Computed values

compound, space group, theory, result
rhombohedral KTlB2Br8, #148, r2SCAN+rVV10, mean Bader effective charge QB of K 0.87 e; mean Bader effective charge QB of Tl 0.75 e; mean Bader effective charge QB of B 1.53 e; mean Bader effective charge QB of Br -0.58 e
triclinic C14H10CuI2O5, #2, r2SCAN+rVV10, mean Bader effective charge QB of Cu 1.22 e; mean Bader effective charge QB of H 0.18 e; mean Bader effective charge QB of C 0.19 e; mean Bader effective charge QB of O -1.21 e; mean Bader effective charge QB of I 0.16 e
BaIr2P2, C2/c, r²SCAN, mean Bader effective charge QB of Ba 1.33 e; mean Bader effective charge QB of Ir -0.52 e; mean Bader effective charge QB of P -0.15 e
trigonal hafnium tungsten oxide (HfW2O8), #164, r2SCAN+rVV10, mean Bader effective charge QB of Hf 2.84 e; mean Bader effective charge QB of W 3.00 e; mean Bader effective charge QB of O -1.10 e
CuAmOS, P4/nmm, r²SCAN, mean Bader effective charge QB of Cu 0.44 e; mean Bader effective charge QB of Am 1.95 e; mean Bader effective charge QB of O -1.28 e; mean Bader effective charge QB of S -1.11 e
monoclinic zinc indium fluoride (ZnInF5), #15, r²SCAN, mean Bader effective charge QB of Zn 1.55 e; mean Bader effective charge QB of In 2.23 e; mean Bader effective charge QB of F -0.76 e
rhombohedral Mg3Sn2 intermetallic, #167, r²SCAN, mean Bader effective charge QB of Mg 1.50 e; mean Bader effective charge QB of Sn -2.24 e
tetragonal ScZrRuGa intermetallic, #99, r²SCAN, mean Bader effective charge QB of Sc 1.49 e; mean Bader effective charge QB of Zr 1.38 e; mean Bader effective charge QB of Ru -1.71 e; mean Bader effective charge QB of Ga -1.16 e
DyIBr2, C2/m, r2SCAN+rVV10, mean Bader effective charge QB of Dy 1.98 e; mean Bader effective charge QB of I -0.62 e; mean Bader effective charge QB of Br -0.68 e
rhombohedral gallium niobium sulfide (Ga2Nb3S6), #155, r2SCAN+rVV10, mean Bader effective charge QB of Ga 0.64 e; mean Bader effective charge QB of Nb 1.58 e; mean Bader effective charge QB of S -1.00 e
tetragonal La4YCu5 intermetallic, #123, r²SCAN, mean Bader effective charge QB of La 1.19 e; mean Bader effective charge QB of Y 1.52 e; mean Bader effective charge QB of Cu -1.26 e
monoclinic niobium vanadium arsenide (Nb2V3As2), #12, r²SCAN, mean Bader effective charge QB of Nb 0.59 e; mean Bader effective charge QB of V 0.59 e; mean Bader effective charge QB of As -1.47 e
tetragonal samarium silver sulfide (SmAgS2), #96, r²SCAN, mean Bader effective charge QB of Ag 0.38 e; mean Bader effective charge QB of Sm 1.98 e; mean Bader effective charge QB of S -1.18 e
RaBi2O4, C2/m, r2SCAN+rVV10, mean Bader effective charge QB of Ra 1.64 e; mean Bader effective charge QB of Bi 1.75 e; mean Bader effective charge QB of O -1.28 e
tetragonal terbium ruthenium phosphide (TbRu2P2), #139, r²SCAN, mean Bader effective charge QB of Tb 1.65 e; mean Bader effective charge QB of Ru -0.31 e; mean Bader effective charge QB of P -0.52 e
Heusler MgNi2In, -, r²SCAN, mean Bader effective charge QB of Mg 1.59 e; mean Bader effective charge QB of Ni -0.79 e; mean Bader effective charge QB of In -0.01 e